Calculated properties

We ran transition-state theory on r2SCAN+rVV10 on the reaction [C4H9S]* + AlHMe2 → Me* + [C4H9S]AlHMe (AlHMe2 = hydridodimethylaluminium) at a full inhibitor layer of butanethiol (bound by BuSH → C4H9S* + ½ H2; 6.1 per nm²) on pristine Cu(111) (1.48 nm² supercell, gas pressure 10 Pa) (remark: not checked against measurements; from a constrained structure, not a true saddle; the top may be a constrained point on the way into the layer; with estimated vibrations) and found that its Arrhenius activation energy Ea with the adsorbed state as initial state, T = 250 °C is 1.81 eV, its log10(A / s⁻¹) for the reaction from the adsorbed state at 250 °C is 12.7, its log10 of the first-order rate constant for reaction of the adsorbed species, in s⁻¹, at 250 °C is -4.7 and its log10 of the probability of reaction per gas-surface collision at 250 °C is -18.6. We ran HSE06-D3(BJ)//r2SCAN+rVV10 on the reaction O-[C3H9Si]* + AlHMe2 → O-AlHMe* + [C3H9Si]Me (AlHMe2 = hydridodimethylaluminium) at a full inhibitor layer of (dimethylamino)trimethylsilane (bound by SiMe3(NMe2) + H* → SiC3H9* + C2H7N; 2.8 per nm²) on amorphous SiO2 with 4.1 OH/nm² (1.45 nm² supercell) (remark: not checked against measurements; one patch of a glass that a learned potential made; the slab has a lower form) and found that its apparent activation energy relative to the separated reactants is 0.57 eV, its barrier height measured from the adsorbed state is 1.27 eV, its reaction energy with the products still adsorbed, referenced to the separated reactants is -0.65 eV and its reaction energy from the separated reactants to the separated products is -1.08 eV. When the reaction C11H26NSi* + H2O → C11H27NSi + OH* at a full inhibitor layer of (dimethylamino)dimethyl(octyl)silane (bound by SiMe2(nOct)(NMe2) → SiC11H26N* + CH3*; 1.3 per nm²) on pristine W(110) (1.48 nm² supercell, gas pressure 10 Pa) is calculated with transition-state theory on r2SCAN+rVV10 (remark: this method missed its lab check on layers' densities and losses; crowded by its periodic images; its electronic state is in doubt; the adsorbed product is no minimum; the loss may only thin the layer; the products lie above the transition state; with estimated vibrations), the log10(r_net / s⁻¹) per site at 150 °C, competing reactions neglected is -23.9, the log10(r_net / s⁻¹) per site at 250 °C, competing reactions neglected is -15.2, the log10(r_net / s⁻¹) per site at 350 °C, competing reactions neglected is -9.4 and the log10(r_net / s⁻¹) per site at 450 °C, competing reactions neglected is -5.1. When the reaction Co(CO)3(NO) → O* + C3CoNO3* on clean (100) surface of TiN (1.16 nm² supercell, gas pressure 10 Pa) is calculated with transition-state theory on rev-vdW-DF2//r2SCAN+rVV10 (remark: this method missed its lab check on sticking probabilities; its electronic state is in doubt; other bonds change too), the log10 kr (reverse reaction, kr in s⁻¹) at 250 °C is 0.4 and the log10 of the probability of reaction per gas-surface collision at 250 °C is 0.0. When the reaction O-H* + ZrCl4 → O-ZrCl3* + HCl at a full inhibitor layer of butanethiol (bound by BuSH + OH* → C4H9S* + H2O; 3.3 per nm²) on amorphous HfO2 with 6.7 OH/nm² (1.19 nm² supercell, gas pressure 10 Pa) is calculated with transition-state theory on optB88-vdW//r2SCAN+rVV10 (remark: not checked against measurements; from a constrained structure, not a true saddle; one patch of a glass that a learned potential made; with estimated vibrations), the Arrhenius activation energy Ea with the adsorbed state as initial state, T = 250 °C is 0.79 eV, the log10 of the first-order rate constant for reaction of the adsorbed species, in s⁻¹, at 250 °C is 5.5 and the log10 of the probability of reaction per gas-surface collision at 250 °C is 0.0. We ran transition-state theory on optB88-vdW//r2SCAN+rVV10 on the reaction MoCl5 → MoCl4* + Cl* at a full inhibitor layer of butanethiol (bound by BuSH → C4H9S* + ½ H2; 5.0 per nm²) on Mo(110), with half a layer of O in threefold hollows (2×1) (1.82 nm² cell, gas at 10 Pa) (remark: not checked against measurements; each molecule is taken to wait as the bound ion; from a constrained structure, not a true saddle; includes a rearrangement of the surface; the adsorbed precursor is ionized, so this holds only at about one per cell; the product can fall back, so it assumes a further step that takes 1 s; with estimated vibrations) and found that its log10(r_net / s⁻¹) per site at 250 °C, competing reactions neglected is -16.7, its log10(r_net / s⁻¹) per site at 400 °C, competing reactions neglected is -12.4 and its log10(r_net / s⁻¹) per site at 550 °C, competing reactions neglected is -10.7. When the reaction MoCl5 → MoCl5* (in which the surface's Si-Si bond parts) on (NH2 + H)/Si(100)-(2×1) (1 NH2 and 1 H per dimer, all NH2 on the same side of the row) (1.18 nm² supercell, gas pressure 10 Pa) is calculated with transition-state theory on rev-vdW-DF2//r2SCAN+rVV10 (remark: this method missed its lab check on sticking probabilities; includes a rearrangement of the surface; other bonds change too; the adsorbed molecule has a nearly broken bond; the product can fall back, so it assumes a further step that takes 1 s; with estimated vibrations), the log10(r_net / s⁻¹) per site at 150 °C, competing reactions neglected is -7.9, the log10(r_net / s⁻¹) per site at 250 °C, competing reactions neglected is -6.6, the log10(r_net / s⁻¹) per site at 350 °C, competing reactions neglected is -7.1 and the log10(r_net / s⁻¹) per site at 450 °C, competing reactions neglected is -8.1. We ran transition-state theory on r2SCAN+rVV10 on the reaction [C6H5S]* + Ru(EtCp)2 → EtCp* + [C6H5S]Ru(EtCp)* (Ru(EtCp)2 = bis(ethylcyclopentadienyl)ruthenium) at a full inhibitor layer of benzenethiol (bound by PhSH → C6H5S* + ½ H2; 1.9 per nm²) on pristine Ru(0001) (1.57 nm² supercell, gas pressure 10 Pa) (remark: not checked against measurements; from a constrained structure, not a true saddle; the final products' energy is unknown; with estimated vibrations) and found that its log10(r_net / s⁻¹) per site at 150 °C, competing reactions neglected is -34.5, its log10(r_net / s⁻¹) per site at 250 °C, competing reactions neglected is -28.2 and its log10(r_net / s⁻¹) per site at 350 °C, competing reactions neglected is -23.9. When MoO2Cl2 adsorbed on a full inhibitor layer of butylsilane (bound by SiH3(nBu) + H* → SiC4H11* + H2; 2.7 per nm²) on amorphous Al2O3 with 7.2 OH/nm² (1.11 nm² supercell) is calculated with ωB97M-V//r2SCAN+rVV10 (remark: not checked against measurements; one patch of a glass that a learned potential made; the slab has a lower form), the non-dissociative adsorption energy (negative if bound) is -0.83 eV.